Simulation summary

* amorphous SiBCN with 8% H (modelled as Si28B24N54C8H10), one HF molecule, at one cell's bottleneck, in a ring of 5 Si, 4 B, 1 C and 8 N atoms, centred 1.73 Å from the nearest atom of the undisturbed glass, closest contact F to H 1.79 Å: r2SCAN on r2SCAN+rVV10 geometries (remark: not checked against measurements; the glass is a bond-switching model; for the intact gas, which may also react with the glass) barrier to permeation (highest point of the easiest path through the glass, relative to the free gas) -0.04 eV, barrier to diffusion (highest point of the easiest path through the glass, relative to the lowest site) 0.72 eV
* amorphous InGaZnO_x (In/Ga/Zn molar ratio 5/1/3), In atom (neighbours O at 2.11, 2.14, 2.19, 2.19, 2.23 and 2.35 Å; nearest metal Ga at 3.03 Å), defect-free, quenched sample 1: r²SCAN (remark: not checked against measurements; a learned potential made the glass) initial-state In 1s binding-energy shift (relative to its element's mean in the defect-free film) -0.07 eV
* O vacancy near the Al₂O₃/As-terminated In₀.₅Ga₀.₅As(001) interface, 1.0 Å into the amorphous Al2O3 from interface 1, the upper As-terminated (001) face of In0.5Ga0.5As against Al2O3, at a site bonded to 3 Al: HSE (remark: one site in one model) net spin moment (charge state 0) 0.00 μB, shortest distance across the vacancy, Al-Al (charge state 0) 2.82 Å
* amorphous Si₃N₄ with surface densities of 4.3 NH₂ and 4.3 NH per nm², reaction N-H* + Ru(PhEt)(Et-chd) → N-Ru(Et-chd)(PhEt·H)* (Ru(PhEt)(Et-chd) = (1-ethyl-1,4-cyclohexadiene)(ethylbenzene)ruthenium) at a full inhibitor layer of butanal (bound by butanal → C4H8O*; 0.9 per nm²), 1.16 nm² cell: rev-vdW-DF2//r2SCAN+rVV10 (remark: not checked against measurements; an unconfirmed saddle; its edge-sharing tetrahedra may be unusually reactive; one patch of a glass that a learned potential made; the slab has a lower form) transition-state energy (relative to the separated reactants) 1.17 eV, activation barrier (from the adsorbed state) 2.11 eV, shift of the transition-state energy by the inhibitor (inhibited less uninhibited surface, each at its best site) 0.12 eV
* Se(NCO)⁻ formation by electron attachment to gas-phase SeCl(NCO) with loss of a neutral chlorine atom: ωB97M-V//ωB97X-D3(BJ) (remark: not checked against measurements) thermochemical threshold energy at 0 K -0.07 eV
* surface reaction Rh(CH₂CHCH)(CO)₂_ads → Rh(CO)₂_ads + CH₂CHCH_ads over Rh(211): r2SCAN+rVV10//rev-vdW-DF2 (remark: the same calculation in rev-vdW-DF2 missed its lab check; the slab's lower magnetic state isn't used) activation barrier from the adsorbed reactant 0.27 eV
* amorphous Al2O3 with 7.2 OH per nm², surface O atom (bonded to 3 Al; accepting an H bond from O; 2.9 Å below the adsorbate-free surface's top heavy atom) beside intact adsorbed thiophene, coverage 0.90 per nm²: r2SCAN+rVV10 (remark: one small patch, and a learned potential made the glass; the surface is metastable, as it has a lower form; a bond of the surface opens) shortest bond length O-Al 1.78 Å, longest bond length O-Al 1.99 Å, hydrogen-bond length from H to its acceptor (accepted from O) 1.52 Å
* 1,3-dimethylimidazol-2-ylidene adsorbed on W(110), with half a layer of O in threefold hollows (2×1), coverage 0.88 per nm², intact: r2SCAN+rVV10 shortest bond from adsorbate C to surface W 2.29 Å, largest change in C-H bond length on adsorption 0.020 Å, largest change in C-N bond length on adsorption 0.015 Å
* Ta₃B₄ (space group #71), r2SCAN structure, axes a < b < c: r2SCAN + spin-orbit coupling + Boltzmann transport with a constant mean free path (remark: not checked against measurements) transverse orbital magnetoresistance Δρ/ρ (averaged over three axes, with field times mean free path at 100 T nm) 1.4 %, transverse orbital magnetoresistance Δρ/ρ (averaged over three axes, with field times mean free path at 1000 T nm) 39 %, longitudinal orbital magnetoresistance Δρ/ρ (averaged over three axes, with field times mean free path at 100 T nm) 0.70 %, longitudinal orbital magnetoresistance Δρ/ρ (averaged over three axes, with field times mean free path at 1000 T nm) 16 %
* Cl/Si(100)-(2×1) (two Cl per dimer, one on each atom), one impact of a neutral 15 eV Ar atom, incident along the normal, aimed at a point 0.1 Å from the middle of the widest gap between the top atoms, on a line that passes 1.90 Å from Si 1.2 Å below the top and 0.15 Å from Si 2.5 Å below the top, slab at 0 K, depths below the host's highest atom, negative above it: r2SCAN molecular dynamics (remark: the total energy wasn't well conserved; one trajectory, not a mean) gain in potential energy (at 48.4 fs) 1.08 eV, gain in potential energy (at 56.6 fs) 3.11 eV, gain in potential energy (at 71.4 fs) 9.37 eV, gain in potential energy (at 146.4 fs) 12.29 eV, gain in potential energy (at 314.4 fs) 11.22 eV, gain in potential energy (at 434.4 fs) 9.00 eV
* trimethyl(pyrrolidino)silane adsorbed on bare RuO2(110), coverage 0.85 per nm², intact: rev-vdW-DF2 (remark: at best metastable, as a reacted form is lower in r2SCAN+rVV10) shortest bond from adsorbate N to surface Ru 2.48 Å
* aqueous half-reaction [MoCl5(H2O)] + e⁻ ⇌ [MoCl5(H2O)]⁻: ωB97M-V/SMD//B3LYP-D4 with 12 explicit outer waters (remark: the method's mean absolute error on like measurements is 0.19 V; a species often fell apart among outer waters) standard reduction potential vs SHE 1.97 V
* gaseous InH3(NHMe2), name: (dimethylamine)trihydridoindium: CCSD(T)//ωB97X-D3(BJ) (remark: not checked against measurements; the ion is at best metastable; a dipole-bound anion wouldn't show in this basis) adiabatic electron affinity (the anion is in loosely held pieces) -0.10 eV
* a-Ta₂O₅ slab with 4.7 surface OH per nm², reaction C3H9Si* + H2 → C3H10Si + H* at a full inhibitor layer of (dimethylamino)trimethylsilane (bound by SiMe3(NMe2) + H* → SiC3H9* + C2H7N; 3.9 per nm²), 1.27 nm² cell, gas at 10 Pa: transition-state theory on HSE06-D3(BJ)//r2SCAN+rVV10 (remark: r2SCAN+rVV10 missed its lab check on layers' densities and losses; one patch of a glass that a learned potential made; the slab has a lower form; with estimated vibrations) log10 of the rate constant of the reaction from the adsorbed state in s⁻¹ (250 °C) -12.7
* MnP-type NiSi(010) / one sheet of h-BN / MnP-type NiSi(010) junction, listed from the bottom up, matched at 3:16:3 surface cells, strained by up to 2%, each crystal's close-packed rows turned from the last one's by 10° then 10°, taking the sheet's zigzag rows: LAK + Landauer transport (remark: the same calculation in r2SCAN missed its lab check on sharp joins of pure metals; an idealized interface; a layer is distorted or partly rebuilt; a lower structure may exist) specific resistance 37.2 fΩ m², mean electron reflection probability 95.6 %, Landauer conductance per area 0.02569 ×10¹⁵ S/m²
* zinc monoxide, hydrogen at an interstitial site complexed with tin substituting for zinc, charge +1, Cs symmetry, local vibrational mode: the 2nd highest of 4, a bend or wag of H across its bond to O: HSE06 at r2SCAN's lattice harmonic wavenumber 935 cm-1